DFT results

ZrIn3, (100) thin film, t ≈ 11 Å, outermost In atoms replaced with Al
functional: hybrid DFT (HSE06)
calculated band gap: 0.00 eV

orthorhombic TiPt2(010) slab [Immm], thickness t = 11.3 Å
functional: DFT-LDA
density of states within about 0.2 eV of the Fermi level: 0.879 states/eV per atom

monoclinic Ir7Rh3(010) slab [C2/m], thickness t = 3.8 Å
functional: DFT-LDA
calculated band gap: 0.00 eV

B2 iron monosilicide, Pb_Si, substitution level 1/16
functional: r2SCAN-L
remark: doubtful: it includes the strain energy of another functional's geometry
substitution energy: 5.09 eV

tetragonal HfTiCu3 [P4/nmm]
functional: MACE-MPA-0 (machine-learned potential)
bulk modulus: 130 GPa

Heusler FeCo2Ge [Fm-3m]
functional: DFT (r2SCAN)
largest spin moment on one atom: 3.143 μB

trigonal IrNi3Se8 [P-3m1], two-dimensional (2D) nanosheet, 1-layer
functional: rVV10
cleavage energy: 0.73 J/m2

tetragonal Mn3FeNi2 [P4/mmm]
functional: DFT (PBEsol)
bulk modulus: 183 GPa